Simulation summary

| crystal | case | theory | remark | d_min(Ti_ads-Ti_surf) [Å] | shortest Cl–Ti bond length between adsorbate and surface [Å] | largest Ti-Cl bond length inside the adsorbate [Å] |
|---|---|---|---|---|---|---|
| TiCl4 adsorbed on Al-terminated Al3Ti(110) precovered with 17.9 Ti per nm² | 1.4 nm² cell | rev-vdW-DF2 | the surface itself rearranges; the program warned about an electronic state; it may split as it lands | 2.71 | 2.38 | 2.64 |